Computed values

DFT-r2SCAN gives Cs2CdO2 in Pbcn a mass per unit volume of 5.67 g/cm³ and an energy of cohesion of 2.86 eV/atom.